formula, symmetry, case, method, result
(10-14)-oriented rhombohedral ScAlB2O6 surface, R-3, -, r2SCAN, γ_surf 0.98 J/m²
Be2Mn3O8, R-3m, -, r²SCAN+U, modulus of elasticity in shear 114 GPa; Young's modulus 281 GPa
Ru3IrHgSb9Te3, R3, "temperature: 300, mass of: Hg, mass: 300.0", "Boltzmann equation in r²SCAN, with Hg's mass set to 300", "directionally averaged κL at 300 K from the r2SCAN phonon BTE with one element's mass altered 4.84 W/mK; largest eigenvalue of κ_lat (r2SCAN, phonon BTE, T = 300 K, one element's mass altered) 5.07 W/mK; lattice thermal conductivity along the least conductive direction at 300 K (BTE, r2SCAN, one element's atomic mass modified) 4.73 W/mK; ratio of maximum to minimum directional lattice thermal conductivity at 300 K from the Boltzmann transport equation with r2SCAN and an altered atomic mass for one element 1.07; isotopically pure average lattice thermal conductivity at 300 K (r2SCAN, BTE, one element's mass changed) 4.96 W/mK; mean fractional linewidth ⟨Γ/ω⟩ at T = 300 K from the phonon BTE (r2SCAN, one element assigned a different mass) 0.44 %"
orthorhombic BeIrB, Pnma, -, HSE06, total magnetic moment per atom 0.00 μ_B/atom